Compound & Symmetry & System & Method & Remark & True stress in compression at 30% strain [GPa] \\
\hline
ScAl$_{3}$ & #221 & L1_2 ordered cubic structure, compression along [110] under uniaxial stress (other components relaxed) & RPBE & past the first instability in r2SCAN & 188.7 \\